r2SCAN+rVV10 on r2SCAN geometries run on aluminum nitride [P6₃mc], (101̄0) cleavage through a layer of substitutional P on N sites, wurtzite phase, P areal density 1.62 nm⁻², i.e. 1 per 4 in-plane primitive cells, no net charge, cleavage between atomic layers separated by 1.79 Å, mixed Al/N termination on each side (remark: not checked against measurements; may depend on the slab's thickness) finished: segregation energy per P atom from the bulk to the relaxed fracture surface (negative for an embrittler) = -2.99 eV, relative change in relaxed cleavage energy compared with the pristine crystal = -14.8 %, relaxed cleavage energy (sum over both faces) = 4.46 J m⁻²
DFT-r2SCAN run on copper [Fm3̄m], (111) cleavage through a layer of substitutional P on Cu sites, phosphorus sheet concentration 4.52/nm², equivalent to 1 in every 4 primitive planar cells, neutral supercell, split at an interlayer distance of 2.06 Å (remark: this method missed its lab check) finished: segregation energy per P atom from the bulk to the relaxed fracture surface (negative for an embrittler) = -0.96 eV, relative change in relaxed cleavage energy compared with the pristine crystal = -22.0 %